Computed values

We ran DFT (PBEsol) on ordered Ta$_{0.5}$Nb$_{1.5}$S$_{5}$ (P1, #1) and found that its energy of mixing from Ta2S5 and Nb2S5 in the C2/c structure is -0.293 meV/atom.